First-principles data

Q: What does DFT-HSE06 give for SnTiO$_3$ (R$\bar{3}$c, #167)?
A: The threshold energy for strong absorption (10 per micrometer) is 3.252 eV, the optical reflectance for 589 nm light is 22.81 %, the index of refraction n for 589 nm light is 2.829, the extinction coefficient k at 589 nm is 0.014, the index of refraction n for 193 nm light is 2.579 and the extinction coefficient k at 193 nm is 2.283.

Q: What does GW (G₀W₀@r2SCAN) give for Al$_2$PbZrO$_6$ (R3, #146)?
A: The threshold energy for strong absorption (10 per micrometer) is 5.607 eV, the optical reflectance for 589 nm light is 12.24 %, the index of refraction n for 589 nm light is 2.076, the extinction coefficient k at 589 nm is 0.000, the index of refraction n for 193 nm light is 2.511 and the extinction coefficient k at 193 nm is 0.184.

Task: estimate the DFT (LDA) result for SiSe$_2$ (silicon diselenide) (Ibam, #72) (6 GPa).
Answer: threshold energy for strong absorption (10 per micrometer) 2.669 eV, optical reflectance for 589 nm light 29.19 %, index of refraction n for 589 nm light 3.349, extinction coefficient k at 589 nm 0.063, index of refraction n for 193 nm light 2.115 and extinction coefficient k at 193 nm 2.624

Q: What does r2SCAN+rVV10 give for Se (selenium) (Cmcm, #63)?
A: The threshold energy for strong absorption (10 per micrometer) is 1.429 eV, the optical reflectance for 589 nm light is 41.64 %, the index of refraction n for 589 nm light is 4.157, the extinction coefficient k at 589 nm is 1.377, the index of refraction n for 193 nm light is 2.027 and the extinction coefficient k at 193 nm is 0.636.
Measurements on Se (amorphous) find a refractive index of 2.5.